GaN (gallium mononitride), F_i–H_i complex, charge +1, spin 1/2, about C1 symmetry, nucleus: F with 2 Ga at 1.88 to 1.91 Å and 1 N at 2.07 Å, part of the defect, 2.07 Å from the atom with the most spin; PBEsol on HSE06 geometries (remark: a lower, rearranged state exists); Voronoi atomic spin population ρ: 0.106 electrons